DFT results

compound & space group & system & functional & result \\
\hline
Sc3Os3Ge2Si & P-62m & - & WC & density of states within about 0.2 eV of the Fermi energy 0.249 states/eV per atom \\
ScPtCuIn & F-43m & on the lattice of ScPtPdIn & optB88-vdW & density of states within about 0.2 eV of the Fermi energy 0.560 states/eV per atom; mean carrier speed at the Fermi energy 5.458 10⁵ m/s \\
Rh3PtGa2 & P2/m & - & optB88-vdW & density of states within about 0.2 eV of the Fermi energy 0.746 states/eV per atom \\
HfTiPd2W2 & Imm2 & +2.25% uniaxial strain along [010], other dimensions held & DFT-PBEsol & density of states within about 0.2 eV of the Fermi energy 1.131 states/eV per atom; elastic strain energy 8.879 meV/atom; uniaxial stress (tension positive) 7.002 GPa \\